## orthorhombic WSnS₃Se in Imm2, orthorhombic
DFT (PBEsol) results
elastic Debye temperature: 234.6 K

## trigonal HfZr₃Sb₂P₂ in P3m1, trigonal, neutral antisite Hf on the Sb sublattice (next to 3 Hf and 3 Zr), 32-atom cell, from the pure elements
DFT (r2SCAN) results
defect formation energy: 4.92 eV

## NbRh2Al in P4/mmm, (110) surface, 6.1 Å film
TM results
work function: 4.58 eV

## monoclinic Ni₂ZnSn₂Pb₂ in Cm, monoclinic
DFT (PBEsol) results
volume: 20.3 Å³ per atom

## tetragonal platinum monoboride in I4/mmm, tetragonal, (1 0 0) facet, 5.7 Å film
DFT (PBEsol) results
work function: 5.09 eV

## trigonal MnCu₃Al₆ in P3m1, trigonal, Hg on the Al site (site 3 of 6), 1 in 24
DFT (r2SCAN) results
density of states within about 0.4 eV of the Fermi level: 0.279 states/eV per atom
spin polarisation near the Fermi level: -28.05 %
largest spin moment on one atom: 2.561 μB

## NiCuAl3 in R3m, (11-20) surface, 5.5 Å film
DFT (r2SCAN) results
mean distance to the nearest neighbour: 2.414 Å
distance between the film's outermost nuclei: 4.262 Å
shortest distance between two atoms: 2.327 Å

## orthorhombic La₃Pd₂Pt₂Ga₄ in Immm, orthorhombic
DFT (r2SCAN) results
longitudinal speed of sound in a polycrystal: 3.548 km/s
transverse speed of sound in a polycrystal: 1.380 km/s
elastic Debye temperature: 167.7 K

## tetragonal Y₅AgCu₂ in I4/mcm, tetragonal, neutral antisite Cu on the Y sublattice (12-fold site), 32-atom cell
DFT (PBEsol) results
density of states within about 0.4 eV of the Fermi level: 1.143 states/eV per atom

## tetragonal Zr₂AuZn in I4/mmm, tetragonal, Mg on the Zn site, 1 in 8
hybrid DFT (HSE06) results
substitution energy: 0.57 eV

## monoclinic Cd₃ZnTe₂Se₂ in C2, monoclinic
Stillinger-Weber (force field) results
bulk modulus: 52 GPa

## trigonal IrCo in P3̄m1, trigonal, (101̄0) facet, 4.6 Å film
DFT (PBEsol) results
net moment: 0.89 μB per atom